Simulation summary

Ir2HfSc2 in P-3m1
functional: TPSS
N(E) within ~0.4 eV of EF: 0.613 states/eV per atom